Simulation summary

crystal; symmetry; case; theory; result
GeSi3C3Sn; C2; +3% biaxial strain in the (001) plane; DFT (PBEsol); "maximum distance from Sn to its first-shell neighbors 2.517 Å; perpendicular strain ε⊥ along the (001) normal -1.864 %"
ordered Sn0.75Si0.25O2; Cmmm; under 15 GPa pressure; DFT (PBE); "maximum distance from Sn to its first-shell neighbors 2.072 Å; ΔV/V -6.401 %"
ordered Sn0.375Ge0.625; Pm; under biaxial strain of +0.5% in the (001) plane; r2SCAN meta-GGA; "maximum distance from Sn to its first-shell neighbors 2.744 Å; perpendicular strain ε⊥ along the (001) normal -0.245 %"
ordered Si1.5Sn0.25Ge0.25C; P1; under biaxial strain of +0.5% in the (001) plane; r2SCAN meta-GGA; "maximum distance from Sn to its first-shell neighbors 2.530 Å; perpendicular strain ε⊥ along the (001) normal -0.319 %"